Fe2Ni (P-3m1, #164), (10-10) surface plane, 3.5 Å film
functional: DFT (PBE)
surface energy: 2.22 J/m2

In2GaAl3N6 (P3m1), Si substituting for N (site 6 of 6), 1 in 18
functional: DFT (PBE)
substitution energy: 4.60 eV

W3GeSi5 (C2)
functional: MACE-MPA-0 (machine-learned potential)
formation energy: -0.21 eV/atom

Na6CdBr8 (Fm-3m, #225)
functional: DFT (PBEsol)
formation energy: -1.54 eV/atom

Hg4Zn2Se2STe3 (Pm, #6)
functional: DFT (PBE)
remark: doubtful: it includes the strain energy of another functional's geometry
formation energy: -0.29 eV/atom

CoFe (Pm-3m, #221)
functional: PBE+D2
density of states within about 0.2 eV of the Fermi level: 0.682 states/eV per atom
mean Fermi velocity: 3.536 10⁵ m/s
spin polarisation near the Fermi level: -60.20 %
largest spin moment on one atom: 2.761 μB
lab value: ordered moment = 3.05 μB (ordered CsCl type, for Fe, approximate)

Si2CGe (R3m), As substituting for Ge, 1 in 7
functional: DFT (PBEsol)
remark: doubtful: it includes the strain energy of another functional's geometry
substitution energy: -0.04 eV

ZrTaC2 (R-3m, #166), (10-10) surface plane, 3.7 Å film
functional: DFT (PBE)
mean distance to the nearest neighbour: 2.134 Å
distance between the film's outermost nuclei: 2.442 Å
shortest distance between two atoms: 2.068 Å